When CdDyCsSe3 [Cmcm] is calculated with r²SCAN+rVV10, the Cs a-axis RMS displacement at 298 K is 0.142 Å, the rms displacement u_rms of Cs along [010] at T = 298 K is 0.131 Å, the r.m.s. amplitude of thermal vibration of Cs along the c-axis at T = 298 K is 0.184 Å, the Dy a-axis RMS displacement at 298 K is 0.091 Å, the rms displacement u_rms of Dy along [010] at T = 298 K is 0.123 Å and the r.m.s. amplitude of thermal vibration of Dy along the c-axis at T = 298 K is 0.094 Å.
We ran r2SCAN on CdSiN2 [Pna21] and found that its N a-axis RMS displacement at 298 K is 0.068 Å, its rms displacement u_rms of N along [010] at T = 298 K is 0.064 Å and its r.m.s. amplitude of thermal vibration of N along the c-axis at T = 298 K is 0.065 Å.
We ran r2SCAN on Ga2Co3Ge [Cmmm] and found that its Ge a-axis RMS displacement at 298 K is 0.072 Å, its rms displacement u_rms of Ge along [010] at T = 298 K is 0.067 Å and its r.m.s. amplitude of thermal vibration of Ge along the c-axis at T = 298 K is 0.065 Å.
When MnZnSrF6 [P312] is calculated with r²SCAN+U, the r.m.s. amplitude of thermal vibration of F along the c-axis at T = 298 K is 0.144 Å and the rms displacement of F perpendicular to c at 298 K is 0.132 Å.
We ran r2SCAN on Al2ScCON [R-3m] and found that its r.m.s. amplitude of thermal vibration of O along the c-axis at T = 298 K is 0.062 Å, its rms displacement of O perpendicular to c at 298 K is 0.071 Å, its r.m.s. amplitude of thermal vibration of N along the c-axis at T = 298 K is 0.064 Å and its rms displacement of N perpendicular to c at 298 K is 0.059 Å.
We ran r2SCAN on Ca3MnN3 [Cmcm] and found that its Ca a-axis RMS displacement at 298 K is 0.082 Å, its rms displacement u_rms of Ca along [010] at T = 298 K is 0.083 Å, its r.m.s. amplitude of thermal vibration of Ca along the c-axis at T = 298 K is 0.077 Å, its Mn a-axis RMS displacement at 298 K is 0.067 Å, its rms displacement u_rms of Mn along [010] at T = 298 K is 0.062 Å and its r.m.s. amplitude of thermal vibration of Mn along the c-axis at T = 298 K is 0.069 Å.
When Ba3GdRe2O9 [P63/mmc] is calculated with r2SCAN, the r.m.s. amplitude of thermal vibration of O along the c-axis at T = 298 K is 0.099 Å and the rms displacement of O perpendicular to c at 298 K is 0.111 Å.
We ran r2SCAN on Al3NiY3Ge2 [P-62m] and found that its r.m.s. amplitude of thermal vibration of Ge along the c-axis at T = 298 K is 0.067 Å and its rms displacement of Ge perpendicular to c at 298 K is 0.080 Å.
We ran r2SCAN on VAgAsO6 [C2/c] and found that its Ag a-axis RMS displacement at 298 K is 0.076 Å, its rms displacement u_rms of Ag along [010] at T = 298 K is 0.090 Å, its r.m.s. amplitude of thermal vibration of Ag along the c-axis at T = 298 K is 0.076 Å, its V a-axis RMS displacement at 298 K is 0.067 Å, its rms displacement u_rms of V along [010] at T = 298 K is 0.069 Å and its r.m.s. amplitude of thermal vibration of V along the c-axis at T = 298 K is 0.109 Å.
When PtSe2 [R-3m] is calculated with r²SCAN+rVV10, the r.m.s. amplitude of thermal vibration of Pt along the c-axis at T = 298 K is 0.129 Å, the rms displacement of Pt perpendicular to c at 298 K is 0.070 Å, the r.m.s. amplitude of thermal vibration of Se along the c-axis at T = 298 K is 0.128 Å and the rms displacement of Se perpendicular to c at 298 K is 0.086 Å.
We ran r2SCAN on beta-Li2SO4 [P21/c] and found that its O a-axis RMS displacement at 298 K is 0.121 Å, its rms displacement u_rms of O along [010] at T = 298 K is 0.122 Å and its r.m.s. amplitude of thermal vibration of O along the c-axis at T = 298 K is 0.124 Å.
When NaSi2N3 [Cmc21] is calculated with r2SCAN, the Na a-axis RMS displacement at 298 K is 0.090 Å, the rms displacement u_rms of Na along [010] at T = 298 K is 0.092 Å, the r.m.s. amplitude of thermal vibration of Na along the c-axis at T = 298 K is 0.089 Å, the Si a-axis RMS displacement at 298 K is 0.051 Å, the rms displacement u_rms of Si along [010] at T = 298 K is 0.052 Å and the r.m.s. amplitude of thermal vibration of Si along the c-axis at T = 298 K is 0.050 Å.
When Mn2CoO6 [C2/m] is calculated with r²SCAN+U+rVV10, the O a-axis RMS displacement at 298 K is 0.083 Å, the rms displacement u_rms of O along [010] at T = 298 K is 0.068 Å and the r.m.s. amplitude of thermal vibration of O along the c-axis at T = 298 K is 0.085 Å.
We ran r2SCAN on alpha-hafnium oxyphosphate and found that its Hf a-axis RMS displacement at 298 K is 0.062 Å, its rms displacement u_rms of Hf along [010] at T = 298 K is 0.061 Å, its r.m.s. amplitude of thermal vibration of Hf along the c-axis at T = 298 K is 0.067 Å, its P a-axis RMS displacement at 298 K is 0.069 Å, its rms displacement u_rms of P along [010] at T = 298 K is 0.061 Å and its r.m.s. amplitude of thermal vibration of P along the c-axis at T = 298 K is 0.067 Å.
When ZGP (ZnGeP2) [P-4m2] is calculated with r2SCAN, the r.m.s. amplitude of thermal vibration of Zn along the c-axis at T = 298 K is 0.091 Å, the rms displacement of Zn perpendicular to c at 298 K is 0.092 Å, the r.m.s. amplitude of thermal vibration of Ge along the c-axis at T = 298 K is 0.080 Å, the rms displacement of Ge perpendicular to c at 298 K is 0.078 Å, the r.m.s. amplitude of thermal vibration of P along the c-axis at T = 298 K is 0.079 Å and the rms displacement of P perpendicular to c at 298 K is 0.080 Å.
We ran r2SCAN on Y3ONTe2 [Pnma] and found that its Y a-axis RMS displacement at 298 K is 0.087 Å, its rms displacement u_rms of Y along [010] at T = 298 K is 0.083 Å, its r.m.s. amplitude of thermal vibration of Y along the c-axis at T = 298 K is 0.084 Å, its O a-axis RMS displacement at 298 K is 0.090 Å, its rms displacement u_rms of O along [010] at T = 298 K is 0.078 Å and its r.m.s. amplitude of thermal vibration of O along the c-axis at T = 298 K is 0.084 Å.